Computed values

[r2SCAN+rVV10 with HSE06 band edges] P41212 SiO2(001) on Fd-3m Ge(111), fit 2: VBO (SiO2 relative to Ge) = -3.70 eV, CBO (SiO2 relative to Ge) = 3.18 eV
[r2SCAN+rVV10 with HSE06 band edges] film of SrHfO3(010) on SrTiO3(110), coincidence cell 4: VBO (SrHfO3 relative to SrTiO3) = 0.0566 eV, CBO (SrHfO3 relative to SrTiO3) = 2.46 eV
[r2SCAN+rVV10 with HSE06 band edges] P-3m1 MgBr2(0001) on I41/amd HfSiO4(100): VBO (MgBr2 relative to HfSiO4) = 1.12 eV, CBO (MgBr2 relative to HfSiO4) = -0.707 eV
[r2SCAN+rVV10 with HSE06 band edges] film of SnO2(110) on BaSe(100): VBO (SnO2 relative to BaSe) = -2.82 eV, CBO (SnO2 relative to BaSe) = -2.63 eV